{"formula": "calcium nickel oxide CaNiO2", "sg": "P4/mmm", "case": "under 4 GPa", "xc": "AM05", "calculated band gap [eV]": 0.00}
{"formula": "CuAl5Se8", "sg": "F-43m", "xc": "M06-SX", "calculated band gap [eV]": 2.02}
{"formula": "Cu2SiTe3", "sg": "Cm", "xc": "HSE06", "calculated band gap [eV]": 0.00}
{"formula": "TaW2 intermetallic", "sg": "P6_3/mmc", "xc": "BEEF-vdW", "calculated band gap [eV]": 0.00}
{"formula": "Zn4TeSSe2", "sg": "Pm", "case": "46% unlike-species pairs, Pm ordering", "xc": "PBEsol", "calculated band gap [eV]": 0.79}
{"formula": "HgSnSTe", "sg": "P4/mmm", "xc": "r2SCAN", "calculated band gap [eV]": 0.00}
{"formula": "Ga8Se5S3", "sg": "P3m1", "case": "+1% biaxial strain in the (0001) plane", "xc": "HSE06@PBE", "calculated band gap [eV]": 1.73}
{"formula": "scandium indium aluminum nitride Sc4InAl2N7", "sg": "R-3m", "xc": "HSE06", "calculated band gap [eV]": 1.80}
{"formula": "ruthenium platinum palladium silicide RuPtPdSi3", "sg": "P4mm", "xc": "LDA", "calculated band gap [eV]": 0.00}
{"formula": "Sb2O3", "sg": "P63mc", "case": "at 12 GPa", "xc": "r2SCAN", "calculated band gap [eV]": 0.98, "measured": "Sb2O3 (phase not stated) at ambient pressure: band gap = 4.2 eV"}
{"formula": "La3Ru2Zn4 intermetallic", "sg": "C2/m", "xc": "r2SCAN+SOC", "calculated band gap [eV]": 0.00}
{"formula": "SrCu3 intermetallic", "sg": "R-3m", "xc": "HSE06", "calculated band gap [eV]": 0.00}